Simulation summary

* TiCu8Zn2 (C2/m): DFT (r2SCAN) mean Bader basin volume (Ti) 9.7 Å³, mean Bader basin volume (Cu) 12.6 Å³, mean Bader basin volume (Zn) 11.9 Å³
* Zr6P5 (C2/m): DFT (r2SCAN) electrons per atom (filled shells, Zr 4d) 3.2, band centre from the Fermi level (filled shells, Zr 4d) -3.12 eV, electrons per atom (filled shells, P 3p) 3.7, band centre from the Fermi level (filled shells, P 3p) -4.25 eV
* Fr4CrPo4 (I-42m): r2SCAN+rVV10 field gradient Vzz (Po) 48.6 ×10²¹ V/m², field gradient's asymmetry (Po) 0.01
* LaYRh6B4 (Pmmm): DFT (r2SCAN) electrons per atom (filled shells, La 5d) 2.1, band centre from the Fermi level (filled shells, La 5d) -3.21 eV, electrons per atom (filled shells, La 4f) 0.3, band centre from the Fermi level (filled shells, La 4f) -2.30 eV, electrons per atom (filled shells, Y 4d) 1.9, band centre from the Fermi level (filled shells, Y 4d) -2.95 eV
* PBr7 (Pnma): r2SCAN+rVV10 electrons per atom (filled shells, P 3p) 2.7, electrons per atom (filled shells, Br 4p) 5.1, band centre from the valence band top (filled shells, Br 4p) -2.39 eV
* Na3Ca2TaSe6 (C2/m): r2SCAN+rVV10 mean Bader basin volume (Na) 9.5 Å³, mean Bader basin volume (Ca) 13.4 Å³, mean Bader basin volume (Ta) 13.5 Å³, mean Bader basin volume (Se) 36.8 Å³
* Ba3Al2S6 (C2/c): r2SCAN+rVV10 shifted to the HSE06 gap refractive index at 589 nm (at 12° from c) 2.17, refractive index at 589 nm (along b) 2.20, refractive index at 589 nm (at 10° from a) 2.23
* NaLi2PuCl6 (R3): DFT (r2SCAN) energy above hull 26 meV/atom, cohesive energy 3.73 eV/atom, density 3.46 g/cm³, formation energy with spin-orbit coupling -2.195 eV/atom